Calculated properties

interstitial N in a stack of monoclinic HfO2(010) between Mo(110) electrodes with 5.6 more O per nm², monoclinic HfO₂ side of interface 2, 10.3 Å from the outer electrode plane, sheet density 9.4×10¹³ cm⁻²
functional: HSE06
remark: one site in one model; only one void was searched; not checked against measurements
E_form (EF = electrode Fermi level, μ referenced to molecular N₂): 3.49 eV

As≡C3 in place of •Si≡C3 near the {0001} 4H-SiC–SiO₂ interface, at a depth of 0.8 Å in 4H-SiC, measured from interface 1 between its Si face (0001) and SiO₂
functional: HSE06
remark: one site in one model; this method missed its lab check
+1/0 CTL referenced to the 4H-SiC VBM: 0.40 eV

the reaction 5 MoOCl4(g) + 8 SiH3N(CH3)2(g) → Mo5Si3(s) + 5 SiCl4(g) + 3 CH3NCH2(g) + 5 HCN(g) + 5 CO(g) + 26 H2(g)
functional: r2SCAN+rVV10//rev-vdW-DF2
remark: this method missed its lab check, putting depositions too far uphill
electronic contribution to the reaction energy: 11.90 eV
Gibbs free energy of reaction at 200 °C and 1 bar partial pressure of each gas: -10.61 eV
Gibbs free energy of reaction at 300 °C and 1 bar partial pressure of each gas: -14.43 eV
Gibbs free energy of reaction at 400 °C and 1 bar partial pressure of each gas: -18.29 eV

AlN (wurtzite), Zr content 6.25% of cation sites, compensating cation vacancies 2.08% of cation sites, (0001) film, in-plane biaxial strain -2%, a single quasi-random Al₄₄Zr₃N₄₈ configuration, best (lowest) unconstrained path found for reversing P in 48 f.u.
functional: r2SCAN+rVV10
remark: not checked against measurements
ferroelectric switching barrier: 78.8 meV per formula unit

SiHCl₃ on nickel-terminated δ-Ni₂Si(100) (axes b < a < c) with a pre-existing silicon coverage of 13.4 atoms per nm², 1.05 nm² surface supercell
functional: RPBE//rev-vdW-DF2
remark: the same calculation in rev-vdW-DF2 missed its lab check on clean surfaces; an adsorbed state may be short-lived; it may split as it lands; it binds differently on the clean surface
change in E_ads with respect to the pristine surface (positive = less strongly bound): 0.91 eV

ZrC [Fm-3m, cubic], Co-on-C substitution
functional: PBEsol on r2SCAN geometries
remark: not checked against measurements
solution energy of Co relative to bulk Co and diamond: 4.48 eV

CoSi₂ [Fm-3m, cubic], randomly distributed C interstitials, c = 5.8/100 per lattice site, initialized at the position found in a DFT site search, static ions, averaged over current directions
functional: LDA + Kubo-Greenwood on PBEsol geometries
remark: not checked against measurements; the interstitials may not be on their most stable site; another site could change it twofold or more
residual resistivity ρ0: 56.8 μΩ cm
concentration-normalised residual resistivity of the defects: 9.8 μΩ cm per % of sites

redox couple [TiOCl₂(H₂O)₃] + H⁺ + e⁻ ⇌ [TiCl₂(OH)(H₂O)₃] (aq)
functional: PBE0-D3(BJ)/SMD//B3LYP-D4 with 12 explicit outer waters
remark: the method's mean absolute error on like measurements is 0.19 V
standard electrode potential relative to the standard hydrogen electrode (SHE): 0.13 V

polar orthorhombic (Pca21) HfO2 with Y on 6.25% of the cation sites and compensating vacancies on 1.56% of the O sites, clamped to the polar phase's (001) plane at -3% biaxial strain, in its own lowest orientation, one quasi-random Hf30Y2O63 cell
functional: PBEsol
remark: not checked against measurements
smallest of the three pseudocubic lattice parameters: 4.882 angstrom
intermediate pseudo-cubic cell parameter: 5.084 angstrom
longest pseudocubic lattice constant: 5.302 angstrom

Si–O bond cleavage in Si(C₂H₅)(CH₃)₂-OSiH₃ (silylated oxide or low-k film cluster model) by OH⁻ in aqueous solution, 3 additional explicit H₂O, etchant at 1 mol L⁻¹, associative reaction path
functional: B3LYP-D4/C-PCM
remark: this method missed its lab check
G(top) − G(bottom) at 25 °C for the two points that set the ωB97M-V barrier: 83.7 kJ/mol

pre-reaction complex of the gas-phase protonolysis WOF₄ + (CH₃)₃CNH₂ → WO((CH₃)₃CNH)F₃ + HF, 2S+1 = 1
functional: r2SCAN-D4//ωB97X-D3(BJ)
remark: not checked against measurements
enthalpy relative to the separated reactants at 298 K: -114.2 kJ/mol

reaction Ni(Cp)* → Ni(cyclo[CCHCHCHCH])* + H* on Al/Ni-terminated NiAl(110) precovered with 3.2 I per nm², 0.94 nm² surface supercell
functional: harmonic transition-state theory on rev-vdW-DF2
remark: this method missed its lab check on clean surfaces' barriers; an adsorbate's ring lies on the surface, and has nearly left its metal; the barrier may be too high, as the path starts above the reactants' lowest state
base-10 logarithm of the per-site reverse rate constant in s⁻¹ at 300 °C and unit coverages: 4.3

wurtzite GaN, B–Ca defect pair (B_Ga–Ca_Ga), charge 0, spin 1/2, about Cs symmetry, nucleus: Ga with 4 N at 1.95 Å, 3.46 Å from the atom with the most spin
functional: r2SCAN on HSE06 geometries
e²qQ/h for ⁶⁹Ga: 1.34 MHz
Voronoi spin population of the atom: -0.002 electrons

ferroelectric o-phase (Pca21) Hf₀.₅Zr₀.₅O₂ (001) layer between two grounded N-terminated WN (0001) contacts, film thickness 8 cation planes, chemically ordered alloy, NiAs-structured WN strained in-plane to match the film, atomically sharp interfaces, single-domain state, P measured from cubic fluorite
functional: PBEsol with a finer k-mesh on r2SCAN+rVV10 geometries
remark: the same calculation in r2SCAN+rVV10 missed its lab check; the electrode is strained by up to 7.2%; the relaxation didn't fully converge; an electrode reconstructed; includes any change in the interface's bonding
switching-induced shift of the electron injection barrier (P away from minus toward the electrode): -1.78 eV

reaction H2* → 2 H* on Al-terminated Al3Ta(110) precovered with 21.5 H per nm², 1.4 nm² surface supercell
functional: harmonic transition-state theory on r2SCAN+rVV10//rev-vdW-DF2
remark: the same calculation in rev-vdW-DF2 missed its lab check on clean surfaces' barriers; the barrier may be too high, as the path starts above the reactants' lowest state; the layer rearranges into a higher form than its reference, and a lower one may exist; the layer is metastable
log10 of the rate constant of the forward reaction in s⁻¹ at 200 °C: -3.2
log10 of the rate constant of the forward reaction in s⁻¹ at 300 °C: -0.9
log10 of the rate constant of the forward reaction in s⁻¹ at 400 °C: 0.8
common logarithm of the reaction probability per surface collision from the gas phase at 300 °C, layer blocking not included: -13.1

gaseous MoMeCl2, name: dichloro(methyl)molybdenum
functional: binary-encounter-Bethe (BEB) theory on G0W0 levels//ωB97X-D3(BJ)
remark: not checked against measurements
maximum total electron-impact ionization cross section: 15.8 Å²
electron energy at which the ionization cross section peaks: 68 eV

GaSb [F-43m, cubic], [100] tensile deformation with full transverse and shear relaxation
functional: r2SCAN
tensile Cauchy stress σ at a strain of 30%: 13.6 GPa
tensile Cauchy stress σ at a strain of 32.5%: 13.0 GPa

the aqueous oxidation of the Ge-Si bond of GeH2(OH)-SiH3 (a cluster model of SiGe) by ClO⁻, 3 further explicit waters, etchant at 1 mol/L, multistep oxidation
functional: ωB97M-V/C-PCM//B3LYP-D4
remark: this method missed its lab check; the change with temperature is unreliable; only the oxidant's O transfer was searched, and its Cl transfer may be much faster; ωB97M-V's barriers for Ge and SiGe are far above those from measured etch rates
log10 of the reaction rate per bond in 1/s from the Eyring equation at 80 °C with 1 M etchant: 5.6

AlIn₃As₄ [P-43m, cubic], Pt interstitial defect, ordered phase of the alloy
functional: DD-RSH-CAM
remark: a lower state may be missing; this method missed its lab check on levels
emission FWHM at 300 K for electron capture in charge state +1: 0.29 eV

an extra Ar atom in amorphous TiN, mean over cells, most stable site half filled in equilibrium with ideal Ar gas
functional: RPBE on rescaled r2SCAN geometries
remark: not checked against measurements; the glass itself settled at a site, which makes this unsure; a most stable site has a host atom moved to another place, and a lower one may have been missed; a site's energy may be too low, if the glass itself settled; a learned potential made the glass
log₁₀ P (gas pressure P in bar) at 25 °C: 58.0
log₁₀ P (gas pressure P in bar) at 100 °C: 47.6
log₁₀ P (gas pressure P in bar) at 400 °C: 29.3

Al(CH₃CH(CH₂)CH₃)2Cl on D023-ZrAl₃(110), Al-terminated
functional: r2SCAN+rVV10//rev-vdW-DF2
remark: the same calculation in rev-vdW-DF2 missed its lab check on binding energies; some starts fell apart, so it may be short-lived
harmonic Gibbs free energy of adsorption at 10 Pa and 200 °C: -0.29 eV
harmonic Gibbs free energy of adsorption at 10 Pa and 300 °C: 0.01 eV
harmonic Gibbs free energy of adsorption at 10 Pa and 400 °C: 0.31 eV

Ru [P6₃/mmc, hexagonal], decohesion at a (0001) layer of osmium atoms substituting for ruthenium, Os coverage 3.95 atoms nm⁻² or 1 per 4 primitive 1×1 cells, no net cell charge, cleavage through a 2.13 Å interlayer gap
functional: r2SCAN
remark: not checked against measurements
change in rigid work of separation per Os atom relative to the pure crystal: 0.11 eV
theoretical cohesive strength for rigid-block separation: 40.5 GPa
change in peak cohesive stress (σ_max − σ_max,pure)/σ_max,pure: 2.2 %

the reaction SiH3Cl* → SiH2Cl* + H* on Si-terminated tetragonal MoSi2(112) precovered with 16.9 F per nm², 1.24 nm² cell
functional: r2SCAN+rVV10//rev-vdW-DF2
remark: the same calculation in rev-vdW-DF2 missed its lab check on clean surfaces' barriers; the surface itself rearranges; the layer has a lower arrangement that the search missed; the layer rearranges into a higher form than its reference, and a lower one may exist; may include a further rebuilding of the surface
ETS − EIS, with the adsorbed reactant as initial state: 1.66 eV

hydroxylated α-cristobalite SiO₂(101) with 4.9 single silanols per nm², reaction O-VOCl2* + NH3 → O-VOCl(NH2)* + HCl (co-reactant's ligand exchange; following O-H* + VOCl3 → O-VOCl2* + HCl; the grafted V is bonded to one O of the surface), surface cell area 1.63 nm²
functional: transition-state theory on r2SCAN+rVV10
remark: this method missed its lab check on barriers; the products lie above the transition state
log10 of the reaction rate per free site in s⁻¹ from the gas at 1 Torr and 100 °C: 0.3
log10 of the reaction rate per free site in s⁻¹ from the gas at 1 Torr and 200 °C: 0.5
log10 of the reaction rate per free site in s⁻¹ from the gas at 1 Torr and 300 °C: 0.6
log10 of the reaction rate per free site in s⁻¹ from the gas at 1 Torr and 400 °C: 0.8
log10 k (s⁻¹) for barrier crossing from the adsorbed state, 100 °C: 0.7
log10 k (s⁻¹) for barrier crossing from the adsorbed state, 200 °C: 3.2